Computed values

LDA predicts that a neutral arsenic-on-indium antisite defect (next to 2 As and 2 P) in Ga4In2P3As3 (space group P1, no. 1) (simulation box of 24 atoms) has a computed ε(lowest unoccupied) − ε(highest occupied) of 0.000 eV. LDA predicts that a gallium-for-mercury substitution in HgCd5SeTe5 (space group P3m1, no. 156) (substitution level 1/4) (remark: doubtful: the moment doesn't fit the electron count, so bands are partly filled on this k-mesh) has a computed ε(lowest unoccupied) − ε(highest occupied) of 0.000 eV. HSE06 gives a neutral antimony-on-indium antisite defect (site 2 of 2) in Al2InSb3 (space group Pm, no. 6) (simulation box of 48 atoms) a computed ε(lowest unoccupied) − ε(highest occupied) of 0.568 eV. HSE06+D3(BJ) predicts that an antimony-for-sulfur substitution (next to 1 Pt and 2 Zr) in Pt2ZrS2Se4 (space group Cm, no. 8) (12.5% Sb-doped) has a computed ε(lowest unoccupied) − ε(highest occupied) of 0.094 eV, a total spin magnetic moment of the cell of 1 μB and a maximum spin magnetic moment on a single atom of 0.250 μB.